First-principles data

compound; space group; method; density [g/cm³]; energy above competing phases [meV/atom]
monoclinic As2CuO8Sr2; C2/m; r²SCAN+U; 4.29; 3